Computed values

Within r2SCAN+rVV10, C9H14GdN3O10 in P-1 is found to have an electrons per atom (filled shells, Gd 4f) of 7.1, a band centre from the valence band top (filled shells, Gd 4f) of -2.25 eV, an electrons per atom (filled shells, C 2p) of 2.3, a band centre from the valence band top (filled shells, C 2p) of -5.09 eV, an electrons per atom (filled shells, O 2p) of 4.8 and a band centre from the valence band top (filled shells, O 2p) of -2.91 eV.

Within r2SCAN meta-GGA, MgBe2H6 in Ibam is found to have an electron density of states mass of 0.62 m_e, an effective density of conduction states at 300 K of 1.2e+19 per cm³, a distance to the next conduction band of 0.71 eV, a hole mass of 1.4 m_e, a hole density of states mass of 3.4 m_e and an effective density of valence states at 300 K of 1.6e+20 per cm³.